[DFT (PBEsol)] orthorhombic Cu2AgCd3Mg2 [C222]: volume = 16.9 Å³ per atom
[HSE06 hybrid DFT] orthorhombic Zn2MgSrF8 [Cmmm], Ga_Zn center, 1/8 substitution (remark: doubtful: a missing or small moment may come from starting with too little spin, or none): computed widest gap near the Fermi level = 6.490 eV, computed gap between filled and empty levels = 0.000 eV
[r2SCAN meta-GGA] rhombohedral GaCu2AuSc4 [R-3m], Pt_Au center, 1/4 substitution: lattice constant a = 4.660 Å, lattice constant c = 22.89 Å, mean distance from the doped site to its 8 nearest neighbours = 2.811 Å, change in volume per atom = -0.622 %
[r2SCAN meta-GGA] tetragonal Zn4BeS5 [I-4m2], Cu_Zn center (site 2 of 2), 1/20 substitution: net spin moment of the cell = 1 μB, largest spin moment on one atom = 0.399 μB
[DFT (PBEsol)] monoclinic AgAsO3 [C2/m] (remark: doubtful: the gap is so narrow that the bands may be inverted): mean electron effective mass = 0.23 electron masses
[HSE06 hybrid DFT] triclinic Ta2MnF12 [P-1], two-dimensional (2D) nanosheet, 1-layer slab (remark: doubtful: it includes the strain energy of another functional's geometry): formation energy = -3.30 eV per atom
[vdW-DF-cx] MnP-type IrSi, (110) facet, 9.8 Å slab: density of states within about 0.2 eV of the Fermi level = 0.395 states/eV per atom
[r2SCAN meta-GGA] cubic GaRuCrV [F-43m], (110) facet, 4.2 Å slab (remark: doubtful): net magnetic moment = 0.52 μB per atom
[r2SCAN meta-GGA] monoclinic Al8Ca3Ba [Cm], Zn_Al center (site 2 of 4), 1/24 substitution: lattice constant a = 9.935 Å, lattice constant b = 5.724 Å, lattice constant c = 9.970 Å, mean distance from the doped site to its 6 nearest neighbours = 2.799 Å, change in volume per atom = -0.315 %
[DFT-LDA] Mn2Ni4Zn3 [C2/m], (110) surface, 9.9 Å film: net magnetic moment = 0.89 μB per atom
[PBEsol+SOC] CuFe2S3 [Pnma], Cl substituting for S (next to 2 Cu and 2 Fe), 1 in 12: net spin moment of the cell = 0.420 μB, largest spin moment on one atom = 0.146 μB, largest orbital moment on one atom, in size = 0.002 μB
[r2SCAN meta-GGA] monoclinic VAlO3 [C2/m]: largest spin moment on one atom = 1.869 μB
[r2SCAN meta-GGA] tetragonal SnCuTi2 [P4/mmm]: lattice constant a = 3.981 Å, lattice constant c = 4.148 Å
[SevenNet-0 (machine-learned potential)] Zr5Ge3 [P63/mcm], Sn substituting for Zr (8-fold site), 1 in 20: substitution energy = 1.33 eV
[DFT-LDA] cubic NbC, Cu_Nb center, 1/16 substitution (remark: doubtful: it includes the strain energy of another functional's geometry): substitution energy = 5.09 eV
[r2SCAN+D3(BJ)] trigonal GaHgTeI [P3m1]: bulk modulus = 22 GPa
[r2SCAN meta-GGA] monoclinic Ge7C5 [Cm], Al_Ge center (site 5 of 7), 1/21 substitution: substitution energy = -0.93 eV
[HSE06 hybrid DFT] rhombohedral ZnIrSr2 [R3m], Ir_Zn× center, 28 atoms/cell: density of states within about 0.4 eV of the Fermi level = 0.504 states/eV per atom
[r2SCANh] cubic NbAlSr2O6 [Fm-3m], In_Nb center, 1/4 substitution (remark: doubtful: the run may have ended in a false, metastable or unconverged electronic or spin state): computed widest gap near the Fermi level = 3.817 eV, net spin moment of the cell = 0.500 μB, largest spin moment on one atom = 0.052 μB
[r2SCAN meta-GGA] monoclinic In2Al3As2Sb3 [Cm]: hole mass (harmonic mean over directions) = 0.160 m_e, energy of mixing from In5As2Sb3 and Al5As2Sb3 in the Cm structure = 2.893 meV/atom
[DFT (PBEsol)] cubic PtRhScMg [F-43m]: elastic constant C44 = 75.57 GPa, Poisson's ratio (Hill average) = 0.373
[DFT (PBEsol)] tetragonal SnPb4SSe4 [I4/m], (100) facet, 14.3 Å slab: surface energy = 0.37 J/m²
[r2SCAN+rVV10] cubic Ir3Fe [Pm-3m]: density of states within about 0.4 eV of the Fermi level = 0.861 states/eV per atom, spin polarisation near the Fermi level = 23.74 %, largest spin moment on one atom = 3.276 μB
[HSE06 hybrid DFT] trigonal Ga2Pt2Rh [P-3m1], (11-20) facet, 8.2 Å slab (remark: doubtful: it includes the strain energy of another functional's geometry): surface energy = 1.62 J/m²
[optPBE-vdW] hexagonal InPdLa [P-62m]: computed band gap = 0.00 eV
[SOGGA] trigonal Ni2PdCo3 [P3m1], (11-20) facet, 6.3 Å slab: net magnetic moment = 1.19 μB per atom
[DFT (PBEsol)] B8 AlAs, Na_Al center, 4.17% Na substitution: density of states within about 0.4 eV of the Fermi level = 0.317 states/eV per atom
[r2SCAN+D3(BJ)] rhombohedral Ti8CN4 [R-3m], v_Ti× center (4-fold site), relative to the pure elements, supercell of 26 atoms: formation energy = 4.48 eV
[MACE-MPA-0 (machine-learned potential)] Mn2SnPb3 [Fmm2]: shear modulus (Hill average) = 19.80 GPa, Young's modulus (Hill average) = 52.06 GPa, highest zone-centre vibration of the computed cell = 120.6 cm⁻¹, energy of mixing from MnSn2 and MnPb2 in the I4/mcm structure = 16.84 meV/atom, Poisson's ratio (Hill average) = 0.315, longitudinal speed of sound in a polycrystal = 2.710 km/s
[SG4] Cs2SrSn2Se4 [C2/m], (010) surface, 4.2 Å film (remark: doubtful: the cells may differ in a second way, such as a distortion that only some of them made, so their differences needn't come from the stated change): surface energy = 0.24 J/m²
[HSE06 hybrid DFT] cubic Mn3Ge [Fm-3m]: computed band gap = 0.00 eV [expt.: Mn3Ge (phase not stated): band gap 0 eV (a metal, no gap)]
[r2SCAN+rVV10] tetragonal Cr2ReO6 [P42/mnm], (100) facet, 9.0 Å slab: net magnetic moment = 0.78 μB per atom